{"formula": "Ti3Ta2C4", "sg": "C2/m", "case": "face: (0 0 1), rich: C", "xc": "DFT-PBEsol", "surface energy of the most stable (001) termination in the C-rich limit [J/m²]": 2.38, "WF of the (001) termination with the lowest surface energy at the C-rich chemical potential limit [eV]": 3.27}